## unsupported (112) nanosheet comprising 8 cationic layers of t-HfO2 (P42/nmc), indexed using lattice parameters 3.6, 3.6 and 5.2 Å, applied biaxial strain of +3%, nothing adsorbed
r²SCAN+rVV10 results
remark: the same calculation in HSE06 missed its lab check; it may have no barrier to the lower form; only metastable; the k-mesh can miss a band edge
depth of the bulk valence band maximum below the average of the two surface vacuum levels: 6.29 eV

## amorphous ternary oxide containing indium and zinc in a mole ratio of 2 to 1, O atom (neighbours Zn at 1.93 Å (which has 4 O), Zn at 2.03 Å (4 O), Zn at 2.05 Å (4 O), In at 2.22 Å (6 O)), quenched structure 1, no defects, broadening of 1 eV, energy axis shifted so the ZnO peak matches experiment
r²SCAN with half a core hole results
remark: such values missed their lab check; a learned potential made the glass
O K-edge onset energy (σ = 0.25 Mb): 531.95 eV
O K-edge XAS intensity-weighted average energy (IWAE, 528–548 eV): 538.62 eV
position of the 1st of 3 absorption peaks at the O K edge: 534.6 eV
hν at the 2nd of 3 O K-edge absorption maxima: 540.6 eV
position of the 3rd of 3 oxygen K-edge X-ray absorption peaks: 545.7 eV

## Co(CH2CHCH2)(CO)3* → Co(CH2CHCH)(CO)3* + H* on Co/Si-terminated CoSi(100) with 2.6 preadsorbed CH2CHCH2 per nm², lateral cell area: 1.56 nm²
optB88-vdW//rev-vdW-DF2 results
remark: the same calculation in rev-vdW-DF2 missed its lab check on clean surfaces' barriers; any barrier to entering the layer is left out
Ea,app (from the gas-phase reactant): -0.87 eV

## amorphous InGaZnO_x (In/Ga/Zn molar ratio 5/1/3), O atom (bonded to 4 In; 2.91 Å from the defect) at interstitial H (charge +1; as a hydroxyl; nearest metals Ga at 2.5 Å, In at 2.6 Å, In at 2.6 Å, In at 2.9 Å and In at 3.1 Å)
LAK on r²SCAN geometries results
remark: such values missed their lab check; a learned potential made the glass; the sign means little, as η is near 1
¹⁷O quadrupolar coupling constant C_Q: 3.65 MHz

## pristine rutile GeO2(110) after adsorption of 8.4 HBr/nm², removal of one surface atom as GeBr4(g), A = 1.07 nm² per surface cell
rev-vdW-DF2//r²SCAN+rVV10 results
remark: not checked against measurements; a rebuilt layer, which a real surface needn't reach; an upper bound; sensitive to the slab's thickness
energy of removal at the most favourable site found, using surface ligands where any are needed: 1.08 eV

## zircon-type HfSiO4, tin substitutional on hafnium (Sn(Hf)), charge +1, spin 1/2, about C1 symmetry, nucleus: Si with 4 O at 1.60 to 1.66 Å, 1.66 Å from the atom with the most spin
PBEsol on HSE06 geometries results
Voronoi spin population of the atom: -0.004 electrons

## amorphous ternary oxide containing gallium and zinc in a mole ratio of 1 to 2, Zn atom (bonded to 3 O; to 4 O without the defect; 1.96 Å from the defect) at an O vacancy with one H 2.4 Å away (charge -1; as H on metal; the missing O was bonded to 1 Ga and 3 Zn; the metals nearest to the vacant site are Zn at 1.6 Å, Ga at 1.8 Å, Zn at 2.0 Å, Zn at 2.5 Å and Zn at 3.5 Å)
DFT (r2SCAN) results
remark: not checked against measurements; a learned potential made the glass; metals trap two of the electrons, and in HSE06 such forms are almost never as stable as charge +1; without the cell's charged background, about 0.2 eV higher per unit of positive charge; with the core hole its sign may differ
Zn 1s BE shift (initial state only) vs. mean Zn BE of the defect-free film: 0.63 eV
change in the atom's initial-state Zn 1s binding energy on introducing the defect: 0.30 eV

## amorphous ternary oxide containing gallium and zinc in a mole ratio of 5 to 1, O atom (bonded to 3 Ga and 1 Zn; 3.04 Å from the defect) at an O vacancy holding one H (charge -1; as H on metal; the missing O was bonded to 3 Ga and 1 Zn; nearest metals Ga at 1.6 Å, Ga at 1.7 Å, Ga at 2.3 Å, Zn at 2.6 Å and Ga at 3.4 Å)
DFT (r2SCAN) results
remark: not checked against measurements; a learned potential made the glass; metals trap two of the electrons; without the cell's charged background, about 0.2 eV higher per unit of positive charge; with the core hole its sign may differ
O 1s BE shift (initial state only) vs. mean O BE of the defect-free film: -0.11 eV
change in the atom's initial-state O 1s binding energy on introducing the defect: -0.17 eV

## monoclinic ZrO2 (P21/c), Ta on Zr's site next to interstitial O, charge -1, atom: Ta with 8 O at 1.97 to 2.44 Å, part of the defect
r²SCAN ΔSCF results
remark: such values missed their lab check, which had only other elements; the frozen core may make Ta's shifts 10 to 20% too large
Ta 4f core-level binding energy shift relative to substitutional Ta on the Zr site in charge state +1: -0.64 eV
initial-state term of ΔEB(Ta 4f) (reference: Ta on the Zr site, defect charge +1): -0.57 eV
final-state contribution to the Ta 4f core-level shift relative to Ta on the Zr site in charge state +1: -0.07 eV

## amorphous InGaZnO_x (In/Ga/Zn molar ratio 3/2/1), O atom (bonded to 3 In and 1 Ga; 2.56 Å from the defect) at an O vacancy with one H 2.3 Å away (charge -1; as H on metal; the missing O was bonded to 2 In and 2 Ga; the metals nearest to the vacant site are In at 1.8 Å, Ga at 2.2 Å, In at 2.4 Å, Ga at 2.4 Å and In at 2.8 Å)
DFT (r2SCAN) results
remark: such values missed their lab check; a learned potential made the glass; metals trap two of the electrons, and in HSE06 such forms are almost never as stable as charge +1
¹⁷O quadrupolar coupling constant C_Q: 1.87 MHz
quadrupolar asymmetry parameter ηQ: 0.64

## 3R-MoS2, magnesium substitutional on molybdenum (Mg(Mo))
hybrid DFT (HSE06) results
remark: a lower state may be missing
(-/0) CTL above the VBM: 0.11 eV

## β-Ga2O3 (010) surface without adsorbates, Al atom (in C4H10Al; bonded to 2 C, and to 2 O of the surface) of reacted AlEt3 (split into C4H10Al (on Ga and O) and C2H5 (on Ga)), at a coverage of 0.73/nm²
r²SCAN ΔSCF on r²SCAN+rVV10 geometries results
remark: its lab check passed, but had no case like this; the surface is metastable, as it has a lower form; its calibration, in a metal, may not carry over; other products may be lower
Al 2p3/2 BE (vs. E_vac of the adsorbate-free surface, one-point calibration to experiment): 79.92 eV